DFT results

Within rev-vdW-DF2, CH3CH2CHC adsorbed on Ru(10-11) is found to have a net adsorbate charge (Bader partitioning of the electron density) of -0.58 e, a Δφ on adsorption at 0.93 nm² per adsorbate of -0.51 eV and a highest adsorbate normal-mode frequency (harmonic approximation) of 3014 cm-1.